Simulation summary

F-43m GaP(100) on Pm-3m SrTiO3(100), fit 2 was studied in r2SCAN+rVV10 with HSE06 band edges, where its valence band lineup (GaP measured from SrTiO3) equals 2.12 eV and its conduction band lineup (GaP measured from SrTiO3) equals 0.994 eV.

a SrMg2N2(10-11)/PtS(101) junction was studied in r2SCAN+rVV10 with HSE06 band edges, where its valence band lineup (SrMg2N2 measured from PtS) equals 0.184 eV and its conduction band lineup (SrMg2N2 measured from PtS) equals 1.56 eV.

Within r2SCAN+rVV10 with HSE06 band edges, an AlInN2(010) [wurtzite (10-10)]/MgCl2(0001) junction is found to have a valence band lineup (AlInN2 measured from MgCl2) of 3.21 eV and a conduction band lineup (AlInN2 measured from MgCl2) of -1.27 eV.

a Cu2WS4(001)/Bi2SiO5(100) junction was studied in r2SCAN+rVV10 with HSE06 band edges, where its valence band lineup (Cu2WS4 measured from Bi2SiO5) equals 1.17 eV and its conduction band lineup (Cu2WS4 measured from Bi2SiO5) equals -0.262 eV.

Within r2SCAN+rVV10 with HSE06 band edges, a Mg2SiO4(100)/hexagonal MoTe2(0001) junction is found to have a valence band lineup (Mg2SiO4 measured from MoTe2) of -1.50 eV and a conduction band lineup (Mg2SiO4 measured from MoTe2) of 4.08 eV.

Within r2SCAN+rVV10 with HSE06 band edges, a Ba2ZrO4(001)/Ge(100) junction, coincidence cell 4 is found to have a valence band lineup (Ba2ZrO4 measured from Ge) of -2.35 eV and a conduction band lineup (Ba2ZrO4 measured from Ge) of 1.59 eV.

Within r2SCAN+rVV10 with HSE06 band edges, a K2S3(010)/Cu2ZnSnS4(100) junction, coincidence cell 2 is found to have a valence band lineup (K2S3 measured from Cu2ZnSnS4) of -0.299 eV and a conduction band lineup (K2S3 measured from Cu2ZnSnS4) of 0.739 eV.

Within r2SCAN+rVV10 with HSE06 band edges, a BaGeF6(01-12)/BeSiN2(010) junction, coincidence cell 2 is found to have a valence band lineup (BaGeF6 measured from BeSiN2) of -4.33 eV and a conduction band lineup (BaGeF6 measured from BeSiN2) of -2.28 eV.